Au1 In1 O2 (space group P6_3/mmc) by rev-vdW-DF2 => E_form -1.11 eV per atom
ordered TiIn0.5Al0.5 (space group P4/mmm) by r2SCAN => E_form -0.36 eV per atom
As4 Nb1 Se4 Ta3 (space group Pm) by r2SCAN => E_form -0.50 eV per atom
Al1 Cu2 Ir1 (space group F-43m) by RPA@r2SCAN => E_form -0.31 eV per atom
WGe2 (tungsten digermanide) (space group P6_222) by r2SCAN => E_form 0.22 eV per atom
Mg3 S5 Se1 Zn3 (space group P3m1) by r2SCAN+D3(BJ) (remark: doubtful: it includes the strain energy of another functional's geometry) => E_form -1.32 eV per atom
ordered Ge0.75Si0.25 (space group P-3m1) by PBEsol+SOC => E_form 0.02 eV per atom
CdBe3STe3 (space group R3m) by PBEsol => E_form -0.39 eV per atom
Al5 Cu1 Ta2 (space group P4/mmm) by r2SCAN => E_form -0.23 eV per atom
BaY2O4 (barium yttrium oxide) (space group Cmcm) by r2SCAN => E_form -3.55 eV per atom
Cl4 Cs1 K1 Li2 (space group Cmmm) by r2SCAN => E_form -1.91 eV per atom
Co1 Cu2 Ni3 Sn2 (space group Fmmm) by MACE-MPA-0 (machine-learned potential) => E_form -0.06 eV per atom